DFT results

According to GFN1-xTB (tight binding), ZrTi3N4 (Cmmm) (-0.8% biaxial strain in the (001) plane) has a ΔE vs. the undeformed cell of 1.465 meV per atom and an average in-plane normal stress (+ tensile, − compressive) of -3.561 GPa.

According to PBE+D3, a freestanding sheet of germanium diselenide (GeSe2) (+3.2% biaxial strain in its plane) has a ΔE vs. the undeformed cell of 19.59 meV per atom and a mean in-plane 2D stress (positive = tensile) of 2.485 N/m.

At the GFN1-xTB (tight binding) level, gray tin (tin) (+3% uniaxial strain along [111], other dimensions held) shows a ΔE vs. the undeformed cell of 9.257 meV per atom and a uniaxial stress σ (positive in tension) of 2.826 GPa.

At the SevenNet-l3i5 (machine-learned potential) level, CdSeO4 (Cmcm) (+1.5% uniaxial strain along [100]) shows a ΔE vs. the undeformed cell of 0.862 meV per atom and a uniaxial stress σ (positive in tension) of 1.200 GPa.

At the MACE-MPA-0+D3(BJ) (machine-learned potential) level, ordered Sc0.75Ga0.25N (R-3m) (-2.4% biaxial strain in the (0001) plane) shows a ΔE vs. the undeformed cell of 21.07 meV per atom and an average in-plane normal stress (+ tensile, − compressive) of -13.71 GPa.

At the GGA-PBE level, CdZnS2 (P3m1) (-3.6% uniaxial strain along [0001]) shows a ΔE vs. the undeformed cell of 8.648 meV per atom and a uniaxial stress σ (positive in tension) of -3.181 GPa.

According to GFN1-xTB (tight binding), cubic aluminum phosphide (+0.75% shear strain between [110] and [001]) has a ΔE vs. the undeformed cell of 0.182 meV per atom and a shear stress σs of 0.361 GPa.

According to GGA-PBEsol, zinc-blende Si0.5Ge0.5 (+1.6% biaxial strain in the (110) plane) has a ΔE vs. the undeformed cell of 5.991 meV per atom and an average in-plane normal stress (+ tensile, − compressive) of 2.867 GPa.

According to PET-OMat-S (machine-learned potential), HfZr3O8 (P-42m) (-2% biaxial strain in the (110) plane) has a ΔE vs. the undeformed cell of 8.132 meV per atom and an average in-plane normal stress (+ tensile, − compressive) of -5.868 GPa.

At the MACE-MPA-0 (machine-learned potential) level, WCa2TeO8 (I-4) (-2% biaxial strain in the (100) plane) shows a ΔE vs. the undeformed cell of 1.996 meV per atom and an average in-plane normal stress (+ tensile, − compressive) of -0.571 GPa.

According to DFT-LDA, NiFeB2 (Pmn21) (-2% biaxial strain in the (001) plane) has a ΔE vs. the undeformed cell of 10.56 meV per atom and an average in-plane normal stress (+ tensile, − compressive) of -11.55 GPa.

According to PET-OMat-S (machine-learned potential), Ga4SrBaTe8 (C2) (+1.5% uniaxial strain along [001], other dimensions held) has a ΔE vs. the undeformed cell of 0.877 meV per atom and a uniaxial stress σ (positive in tension) of 0.515 GPa.

According to GGA-PBEsol, scandium tantalate (ScTaO4) (Pnc2) (+0.8% uniaxial strain along [001]) has a ΔE vs. the undeformed cell of 0.383 meV per atom and a uniaxial stress σ (positive in tension) of 1.377 GPa.

According to rigid-ion Morse (force field), Mg4ZnO5 (R-3m) (-1.5% biaxial strain in the (10-10) plane) has a ΔE vs. the undeformed cell of 4.774 meV per atom and an average in-plane normal stress (+ tensile, − compressive) of -5.557 GPa.

According to SevenNet-l3i5 (machine-learned potential), GaAlN2 (Cm) (-1.2% biaxial strain in the (001) plane) has a ΔE vs. the undeformed cell of 3.502 meV per atom and an average in-plane normal stress (+ tensile, − compressive) of -4.248 GPa.

At the GFN1-xTB (tight binding) level, fcc platinum (-1% biaxial strain in the (001) plane) shows a ΔE vs. the undeformed cell of 0.069 meV per atom and an average in-plane normal stress (+ tensile, − compressive) of -0.241 GPa.

At the rev-vdW-DF2 level, 2H-molybdenum ditelluride (+4.5% biaxial strain in the (0001) plane) shows a ΔE vs. the undeformed cell of 43.60 meV per atom and an average in-plane normal stress (+ tensile, − compressive) of 5.814 GPa.

According to PET-OMat-S (machine-learned potential), Al2Ni3Pt3 (Pmmm) (+0.8% biaxial strain in the (001) plane) has a ΔE vs. the undeformed cell of 1.256 meV per atom and an average in-plane normal stress (+ tensile, − compressive) of 1.857 GPa.

At the MACE-MPA-0 (machine-learned potential) level, ordered Zr0.5Ti0.5Si2 (Amm2) (-3.6% biaxial strain in the (100) plane, other dimensions held) shows a ΔE vs. the undeformed cell of 43.19 meV per atom and an average in-plane normal stress (+ tensile, − compressive) of -13.66 GPa.

According to PET-OMAD-S (machine-learned potential), a freestanding sheet of platinum disulfide (PtS2) (+4% biaxial strain in its plane) has a ΔE vs. the undeformed cell of 31.96 meV per atom and a mean in-plane 2D stress (positive = tensile) of 3.379 N/m.

At the MACE-MPA-0 (machine-learned potential) level, In2Cu3ScO6 (C2/m) (-0.75% uniaxial strain along [100]) shows a ΔE vs. the undeformed cell of 0.409 meV per atom and a uniaxial stress σ (positive in tension) of -1.241 GPa.

According to DFT-LDA, ordered InP0.5As0.5 (P-4m2) (+4.5% uniaxial strain along [001]) has a ΔE vs. the undeformed cell of 9.369 meV per atom and a uniaxial stress σ (positive in tension) of 2.688 GPa.

At the Stillinger-Weber (force field) level, Zn2Cd2HgS5 (R3m) (+1% biaxial strain in the (0001) plane) shows a ΔE vs. the undeformed cell of 2.057 meV per atom and an average in-plane normal stress (+ tensile, − compressive) of 1.415 GPa.

At the PET-MAD-S 1.6 (machine-learned potential) level, Sn8AuPd (C222) (+1.6% biaxial strain in the (010) plane) shows a ΔE vs. the undeformed cell of 2.674 meV per atom and an average in-plane normal stress (+ tensile, − compressive) of 1.061 GPa.

According to CHGNet 0.3.0 (machine-learned potential), Ruddlesden-Popper Sr2SnO4 (I4/mmm) (+2% biaxial strain in the (001) plane) has a ΔE vs. the undeformed cell of 5.854 meV per atom and an average in-plane normal stress (+ tensile, − compressive) of 2.840 GPa.

At the SevenNet-l3i5 (machine-learned potential) level, NiCoGeSi (P21) (-1.6% biaxial strain in the (001) plane) shows a ΔE vs. the undeformed cell of 2.789 meV per atom and an average in-plane normal stress (+ tensile, − compressive) of -2.356 GPa.

At the DFT-LDA level, B3 zinc oxide (-1.5% biaxial strain in the (110) plane) shows a ΔE vs. the undeformed cell of 3.265 meV per atom and an average in-plane normal stress (+ tensile, − compressive) of -2.988 GPa.

At the rev-vdW-DF2 level, BN (Fmm2) (+1.5% biaxial strain in the (010) plane) shows a ΔE vs. the undeformed cell of 12.77 meV per atom and an average in-plane normal stress (+ tensile, − compressive) of 15.02 GPa.

At the GGA-PBE level, Si2CGe (P3m1) (+1.5% biaxial strain in the (0001) plane) (remark: doubtful) shows a ΔE vs. the undeformed cell of 4.734 meV per atom.

At the PET-MAD-S 1.6 (machine-learned potential) level, NbTa2N3 (P-6) (+1% biaxial strain in the (10-10) plane) shows a ΔE vs. the undeformed cell of 3.295 meV per atom and an average in-plane normal stress (+ tensile, − compressive) of 4.895 GPa.

According to PET-OMat-S+D3(BJ) (machine-learned potential), NaMgF3 (Pnma) (+2.25% biaxial strain in the (001) plane) has a ΔE vs. the undeformed cell of 5.119 meV per atom and an average in-plane normal stress (+ tensile, − compressive) of 3.073 GPa.

According to PET-OMAD-S (machine-learned potential), Hf2ZrNb2N5 (Immm) (+2.25% biaxial strain in the (001) plane, other dimensions held) has a ΔE vs. the undeformed cell of 20.23 meV per atom and an average in-plane normal stress (+ tensile, − compressive) of 12.54 GPa.